Computed values

compound; symmetry; case; observed; functional; remark; result
orthorhombic KLiTa2O6; Pmm2, no. 25; -; -; PBE; -; "a-axis lattice constant 4.003 Å; b 8.002 Å; c-axis length 4.041 Å; theoretical density 6.464 g cm⁻³; mean nearest-neighbor separation 2.033 Å; shortest Ta–neighbor distance in the first coordination shell 1.878 Å"
Zn4SnSiO8; P2/m; -; -; PBE; -; "a-axis lattice constant 5.106 Å; b 3.016 Å; c-axis length 9.726 Å; theoretical density 5.950 g cm⁻³; mean nearest-neighbor separation 1.937 Å; ∠(a, c) of the conventional cell 92.38 deg"
orthorhombic BaMn2Ge2O7; Cmcm, no. 63; -; -; PBE+U; -; "a-axis lattice constant 13.77 Å; b 8.368 Å; c-axis length 6.908 Å"
tetragonal ordered W0.5Mo0.5O3; P4/nmm, no. 129; (001) plane strained biaxially by +1%; -; r2SCAN; -; "a-axis lattice constant 5.347 Å; c-axis length 7.960 Å; theoretical density 5.483 g cm⁻³; mean nearest-neighbor separation 1.820 Å; shortest W–neighbor distance in the first coordination shell 1.744 Å; longest W bond length in the first coordination shell 1.914 Å"
monoclinic CoPt3GeSi3; Pm, no. 6; P = 2 GPa; -; PBE; -; "a-axis lattice constant 5.491 Å; b 3.547 Å; c-axis length 5.988 Å; theoretical density 11.40 g cm⁻³; mean nearest-neighbor separation 2.396 Å; shortest Pt–neighbor distance in the first coordination shell 2.417 Å"
trigonal ZrS2; P-3m1, no. 164; (0001) plane strained biaxially by -0.5%; "unstrained ZrS2 (CdI2 type, P-3m1): a = 3.68, c = 5.85 Å; unstrained ZrS2 (hexagonal, P-3m1): density 3.87 g/cm³"; PBE+D3(BJ); -; "a-axis lattice constant 3.615 Å; c-axis length 5.728 Å; theoretical density 3.978 g cm⁻³; mean nearest-neighbor separation 2.553 Å; shortest Zr–neighbor distance in the first coordination shell 2.553 Å; longest Zr bond length in the first coordination shell 2.553 Å"
orthorhombic KRbAu2O4; Amm2, no. 38; (001) plane strained biaxially by -2%; -; PBEsol; doubtful; "a-axis lattice constant 5.948 Å; b 4.419 Å; mean nearest-neighbor separation 2.195 Å"
monoclinic MnI2; C2/m, no. 12; uniaxially strained by +0.8% along [010]; unstrained MnI2 (P-3m1): density 5.01 g/cm³; rev-vdW-DF2; -; "a-axis lattice constant 7.096 Å; b 4.117 Å; c-axis length 6.732 Å; theoretical density 5.213 g cm⁻³; mean nearest-neighbor separation 2.884 Å; shortest Mn–neighbor distance in the first coordination shell 2.884 Å"
In2AlN3; Cmc21; +1.5% biaxial strain in the (100) plane; -; PBEsol; -; "a-axis lattice constant 3.324 Å; b 17.90 Å; c-axis length 5.575 Å; theoretical density 5.980 g cm⁻³; mean nearest-neighbor separation 1.992 Å; shortest In–neighbor distance in the first coordination shell 2.141 Å"
Na6SiTe; Pmmm; -; -; PBEsol; -; "a-axis lattice constant 5.410 Å; b 5.870 Å; c-axis length 9.381 Å; theoretical density 1.637 g cm⁻³; mean nearest-neighbor separation 2.904 Å"
In3GaAs4; Pmm2; -; -; PBEsol; -; "a-axis lattice constant 4.226 Å; b 8.475 Å; c-axis length 5.977 Å; theoretical density 5.539 g cm⁻³; mean nearest-neighbor separation 2.550 Å; shortest Ga–neighbor distance in the first coordination shell 2.474 Å"
monoclinic ordered Cs0.5Rb1.5Se3; Cm, no. 8; (001) plane strained biaxially by -1.5%; -; PBEsol; -; "a-axis lattice constant 10.86 Å; b 7.581 Å; c-axis length 7.914 Å; theoretical density 4.398 g cm⁻³; mean nearest-neighbor separation 2.811 Å; shortest Rb–neighbor distance in the first coordination shell 3.357 Å"
tetragonal CuMnSb; I-4m2, no. 119; (001) plane strained biaxially by +1%; -; PBE; -; "a-axis lattice constant 4.364 Å; c-axis length 5.987 Å; theoretical density 6.998 g cm⁻³; mean nearest-neighbor separation 2.646 Å; shortest Sb–neighbor distance in the first coordination shell 2.646 Å; longest Sb bond length in the first coordination shell 2.646 Å"
tetragonal NbFeCo3Cu3; P-4m2, no. 115; -; -; PBEsol; -; "a-axis lattice constant 3.578 Å; c-axis length 7.204 Å; theoretical density 9.296 g cm⁻³; mean nearest-neighbor separation 2.497 Å; shortest Nb–neighbor distance in the first coordination shell 2.530 Å; longest Nb bond length in the first coordination shell 2.599 Å"
MnFePdNi5; Amm2; +3% biaxial strain in the (001) plane; -; PBE; -; "a-axis lattice constant 3.720 Å; b 7.459 Å; c-axis length 7.027 Å; theoretical density 8.698 g cm⁻³; mean nearest-neighbor separation 2.500 Å; shortest Ni–neighbor distance in the first coordination shell 2.473 Å"
trigonal Zr3TaAl2C2; P3m1, no. 156; uniaxially strained by -1.5% along [0001]; -; r2SCAN; -; "a-axis lattice constant 3.264 Å; c-axis length 14.19 Å; theoretical density 6.755 g cm⁻³; mean nearest-neighbor separation 2.427 Å; shortest C–neighbor distance in the first coordination shell 2.206 Å; longest C bond length in the first coordination shell 2.299 Å"